Simulation summary

When Ti_Nb (next to 2 Nb, 4 Ni and 6 Rh) in NbNiRh [Amm2, No. 38] (8.33% Ti) is calculated with r2SCAN+rVV10, the density of states within about 0.4 eV of the Fermi level is 0.656 states/eV per atom.
When Li_Ag in AgCu7 [Cmmm, No. 65] (1 in 4) is calculated with r2SCAN+D3(BJ)-ATM, the density of states within about 0.4 eV of the Fermi level is 0.281 states/eV per atom.
We ran r²SCAN on Br6KRbRe [F-43m, No. 216] (remark: not the ground state) and found that its hole mass (harmonic mean over directions) is 1.859 m_e, its shear modulus (Hill average) is 7.79 GPa, its Young's modulus (Hill average) is 19.88 GPa, its highest zone-centre vibration of the computed cell is 214.4 cm⁻¹, its largest spin moment on one atom is 2.298 μB and its Poisson's ratio (Hill average) is 0.275.
We ran r²SCAN on GaNi5Se2 [I4/mmm, No. 139] and found that its computed band gap is 0.00 eV.
When Ca3In3Mg2(010) surface [Immm, No. 71] (12.3 Å film) is calculated with r2SCAN+D3(BJ)-ATM, the computed band gap is 0.00 eV.
We ran HSE on ordered In0.375Ga0.125Al0.5Sb0.375As0.625 [Pm, No. 6] and found that its mean distance from Sb to its 4 nearest neighbours is 2.675 Å and its mean distance from As to its 4 nearest neighbours is 2.564 Å.
We ran HSE on Cd_In in BaCu3InS4 [Ama2, No. 40] (1 in 4) and found that its substitution energy is 1.05 eV.
When Al2Ir3Mo [P4/mmm, No. 123] is calculated with PBEsol+DMFT, the largest lasting moment of a d shell in the paramagnet is 0.163 μB, the largest instantaneous moment of a d shell is 1.777 μB and the mass enhancement of the quasiparticles is 1.085.
We ran HSE on ordered Ba0.5Sr0.125Ca0.375 [P4/mmm, No. 123] and found that its density of states within about 0.4 eV of the Fermi level is 1.388 states/eV per atom.
When ordered In0.5Al0.5S(100) surface [C2, No. 5] (5.0 Å film) is calculated with optB88-vdW (remark: doubtful: it includes the strain energy of another functional's geometry), the surface energy is 0.29 J/m2.
When Au_Hg in Cs2HgSnTe4 [I-42m, No. 121] (1 in 4) is calculated with rMS-RPBEl, the computed widest gap near the Fermi level is 0.565 eV and the computed gap between filled and empty levels is 0.000 eV.
We ran r²SCAN on a neutral In-on-Au antisite (site 2 of 3) in Au5In [P2/m] (36-atom cell) and found that its density of states within about 0.4 eV of the Fermi level is 0.280 states/eV per atom.
We ran r²SCAN on neutral V_Zr in LiPbRhZr [F-43m, No. 216] (32-atom cell, from the pure elements) and found that its defect formation energy is 1.86 eV.
When neutral H_i in ordered In0.8Al0.2P0.4Sb0.6 [P1, No. 1] (30-atom cell, from the pure elements) is calculated with PBEsol+D3(BJ) (remark: doubtful: it includes the strain energy of another functional's geometry), the defect formation energy is 0.75 eV.
When Al2Au2U(110) surface [Cmme, No. 67] (4.3 Å film) is calculated with PBEsol+SOC (remark: not the ground state), the computed band gap is 0.00 eV.
We ran HSE12s on HfIn4Pd5(110) surface [P4/mmm, No. 123] (9.4 Å film) (remark: doubtful: it includes the strain energy of another functional's geometry) and found that its surface energy is 1.00 J/m2.
When Bi2GeSe5Sn [Cm, No. 8] is calculated with r²SCAN, the computed smallest direct gap is 0.478 eV.
When AlAsGa2N2(100) surface [Imm2, No. 44] (5.1 Å film) is calculated with r²SCAN, the surface energy is 1.23 J/m2.
When Ga substituting for Sn in Sc5Sn3 [P63/mcm] (1 in 12) is calculated with HSE, the density of states within about 0.4 eV of the Fermi level is 0.466 states/eV per atom.
We ran HSEsol on the (100) surface of V5Al3 [I-4m2] (7.4 Å film) and found that its work function is 4.55 eV.
We ran GGA-PBEsol on neutral B_i in Ni9SbTi2 [P4/mmm, No. 123] (48-atom cell, from the pure elements) and found that its defect formation energy is 0.17 eV.
When GeSe3Sn2(11-20) surface [P3m1, No. 156] (8.2 Å film) is calculated with HISS, the electron affinity is 3.77 eV.
When Co6CuTi5(001) surface [Immm, No. 71] (18.1 Å film) is calculated with PET-OMat-S (machine-learned potential), the surface energy is 2.00 J/m2.
We ran r²SCAN on Cd_Sn in ilmenite-type O3SnZn (25% Cd) and found that its net spin moment of the cell is 2 μB and its largest spin moment on one atom is 0.314 μB.
When S_O (site 2 of 5) in BiLa2O5 [C2, No. 5] (1 in 20) is calculated with HSEsol, the computed widest gap near the Fermi level is 1.670 eV and the computed gap between filled and empty levels is 1.670 eV.
We ran rSCAN on Ga substituting for Sn in a sheet of ZrSnSe4 (25% Ga) and found that its density of states within about 0.4 eV of the Fermi level is 0.369 states/eV per atom.
When neutral V_Y in AlMgNY2 [P4/mmm, No. 123] (30-atom cell, from the pure elements) is calculated with MACE-MPA-0 (machine-learned potential), the defect formation energy is 3.28 eV.
When CoFe2MnNi6 [P2_1/m, No. 11] is calculated with r²SCAN, the mean distance from Fe to its 12 nearest neighbours is 2.503 Å and the mean distance from Co to its 12 nearest neighbours is 2.491 Å.
We ran r²SCAN on ordered In0.6Ga0.4N [R3m, No. 160] and found that its energy of formation is -0.23 eV/atom.
We ran HSE on Ba3Lu2O6(101) surface [I4/mmm, No. 139] (8.4 Å film) and found that its computed smallest direct gap is 3.901 eV.
We ran r²SCAN on Co_Cu in Cu2HgSe4Si [Pmn2_1, No. 31] (1 in 8) and found that its net spin moment of the cell is 2.074 μB and its largest spin moment on one atom is 1.897 μB.
Experiment gives undoped MgSe (zincblende, F-43m) a band gap of 4.0 eV. We ran SCAN on Pt_Mg in wurtzite MgSe (1 in 24) (remark: doubtful) and found that its computed widest gap near the Fermi level is 1.322 eV.